wurtzite gallium(III) nitride [P63mc], fluorine–sulfur complex (FN–SN), overall spin moment 0 μB when the defect charge is +3, 1 μB when it is +2, metastable arrangement when it is +3 by DFT-r2SCAN (remark: one charge is never the lowest (negative U); the pair isn't bound at some charges; such values missed their lab check) => E(q = +3, Req of q = +2) − E(q = +3, Req of q = +3) 1.39 eV